Calculated properties

(11-20) Hf4BiAsP2 surface (space group P-6m2, #187), 9.3 Å film / HSE06 hybrid DFT / theoretical band gap Eg: 0.0 eV